hexagonal RbLiCrO₄ (space group No. 173) | DFT (r2SCAN) | ε(0): 6